First-principles data

## monoclinic Al2AsGa2P3(010) surface [#8], 7.8 Å thick
WC results
IP: 5.47 eV

## monoclinic S3SeTi2 [#8], 2D sheet, 2 ML
LDA results
remark: doubtful
IP: 6.08 eV